We ran DFT-HSE06 on SnGeS4 (I-4) and found that its lattice constant a is 5.893 Å, its lattice constant c is 9.376 Å, its density is 3.260 g/cm³, its mean distance to the nearest neighbour is 2.252 Å, its shortest distance from S to its first shell of neighbours is 2.220 Å and its longest distance from S to its first shell of neighbours is 2.411 Å.
When Cl6CsFr2I3 (C2/m) is calculated with MS0, the energy of formation is -1.3 eV/atom.
When SnGe4C (P3m1) is calculated with DFT-HSE06, the density of states within about 0.2 eV of the Fermi level is 0.116 states/eV per atom.
We ran r²SCAN+SOC on AlB2-type B2Hf and found that its density of states within about 0.4 eV of the Fermi level is 0.093 states/eV per atom.
We ran vdW-DF on B3CW6 (Amm2) and found that its energy of formation is 0.0 eV/atom.
We ran r²SCAN+SOC on CO3Zr4 (P2/m) (on the lattice of Zr4CN3) and found that its calculated band gap is 0.0 eV.
We ran PBEsol+D3(BJ) on AsTe2 (C2/m) (+4.5% shear strain between [001] and [010]) and found that its energy relative to the unstrained cell is 2.825 meV/atom and its shear stress is 0.823 GPa.
We ran DFT-r2SCAN on ordered In0.375Ga0.625P0.25As0.75 (R3m) (at 1 GPa) (remark: without LO-TO splitting) and found that its top optical phonon is 368 cm-1.
When WSb2 (I4/mcm) is calculated with DFT-r2SCAN, the calculated band gap is 0.0 eV.
We ran DFT-PBEsol on Cu3Ge2Rh4 (P-3m1) and found that its volume is 13 Å³/atom.
We ran HISS on AgAlCuPt (P42/mmc) and found that its calculated band gap is 0.0 eV.
We ran r²SCAN+D3(BJ) on Pd3Se5Te (R3) and found that its energy of formation is -0.3 eV/atom.
When NbAl7 (Fm-3m) is calculated with PET-OMat-S (machine-learned potential), the volume is 16 Å³/atom.
We ran PET-OMat-S (machine-learned potential) on Hf2Nb2CN2 (Imm2) and found that its lowest optical phonon at the zone centre (negative if imaginary) is 132.2 cm⁻¹.
When Ga2InPSb2 (P3m1) (at 6 GPa) is calculated with DFT-r2SCAN, the change in volume is -8.675 %.
We ran DFT-HSE06 on IrAgCu6 (P4/mmm) (remark: doubtful: it includes the strain energy of another functional's geometry) and found that its energy of formation is 0.1 eV/atom.
When Be2MgS2Se (Cc) (+2.4% uniaxial strain along [001], other dimensions held) is calculated with PBE0-1/3+SOC, the calculated smallest direct gap is 5.263 eV, the energy relative to the unstrained cell is 4.192 meV/atom and the uniaxial stress, positive in tension is 3.110 GPa.
We ran HISS on HfMoGe (Pnma) (-1% biaxial strain in the (010) plane) and found that its calculated band gap is 0.0 eV.
When Pt2Se6Ti (P-3m1) is calculated with LDA (VWN), the density of states within about 0.2 eV of the Fermi level is 0.247 states/eV per atom.
When MgPtZnIn (F-43m) is calculated with DFT-PBEsol (remark: doubtful: the cell is unstable against strain in DFT), the elastic constant C11 is 91.41 GPa, the elastic constant C12 is 110.8 GPa and the elastic constant C44 is 56.21 GPa.
We ran MACE-MPA-0 (machine-learned potential) on PtTa3 (Pm-3n) and found that its lowest optical phonon at the zone centre (negative if imaginary) is 76.24 cm⁻¹.
When InPS4 (I-4) is calculated with DFT-r2SCAN, the lattice constant a is 5.742 Å, the lattice constant c is 9.046 Å, the density is 3.051 g/cm³ and the mean distance to the nearest neighbour is 2.119 Å. Experiment gives it a = 5.59 Å (tetragonal) and a density of 3.177 g/cm³ (tetragonal, calculated from X-ray cell).
We ran DFT-r2SCAN on BPSi2 (I-42d) (-1.2% uniaxial strain along [100]) and found that its lattice constant c is 9.885 Å, its density is 2.698 g/cm³, its mean distance to the nearest neighbour is 2.079 Å, its shortest distance from Si to its first shell of neighbours is 2.010 Å, its longest distance from Si to its first shell of neighbours is 2.011 Å and its mean transverse strain is 0.289 %.
When ordered InP0.75As0.25 (P-43m) is calculated with DFT-HSE06, the calculated smallest direct gap is 1.153 eV.